Computed values

| formula | system | functional | remark | defect charge state q at the Fermi level of the electrode [e] | Bader electron transfer from the defect to the electrode | shortest Al-Al distance across the vacancy [angstrom] |
|---|---|---|---|---|---|---|
| oxygen vacancy in TiN(001)/a-Al$_{2}$O$_{3}$/TiN(001) stack (+5.2 O/nm²) | in a-Al$_{2}$O$_{3}$, 5.9 Å from the outermost atomic plane of the electrode at interface 1, coordinated by 3 Al, 8.6×10¹³ cm⁻² | HSE06 | one site in one model | 2 | 0.69 | 4.18 |